* double perovskite Ba2LiReO6 [Fm-3m]: SevenNet-l3i5 (machine-learned potential) E_f -2.33 eV/atom
* orthorhombic Ge₂SSe [Pmn2₁]: rev-vdW-DF2 E_f -0.31 eV/atom
* monoclinic MgZnGe₂O₆ [C2/c]: r2SCAN (remark: doubtful: it includes the strain energy of another functional's geometry) E_f -2.06 eV/atom
* tetragonal NiAg₃ [P4/mmm]: SevenNet-l3i5 (machine-learned potential) (remark: doubtful: it relaxed to a cell whose proportions differ from the given one's by over 8%) E_f 0.16 eV/atom
* ZrSnS2Se2 [Pm], sheet, 1 layer: MACE-MPA-0+D3(BJ) (machine-learned potential) E_f -0.84 eV/atom
* cubic Cs₂CaZnBr₆ [Fm3̄m]: PBE E_f -1.67 eV/atom
* rhombohedral Sn₂SSe [R3̄m]: MS2 (remark: doubtful: it includes the strain energy of another functional's geometry) E_f -0.39 eV/atom
* Ru2CoSn [Fm-3m]: PBEsol E_f 0.16 eV/atom